DFT results

Q: What does r2SCAN meta-GGA give for ScOs3C (space group Pm-3m)?
A: The K_0 is 296 GPa.

Q: What does r2SCAN meta-GGA give for Ag₂MgSnTe₄ (space group I4̄2m, no. 121)?
A: The K_0 is 40 GPa.

Task: estimate the r²SCAN+rVV10 result for ordered BeSe₀.₅S₀.₅ (space group I4̄2d, no. 122).
Answer: K_0 90 GPa

Task: estimate the r2SCAN meta-GGA result for Sc₂ReTc₃ (space group P6₃/mmc, no. 194).
Answer: K_0 210 GPa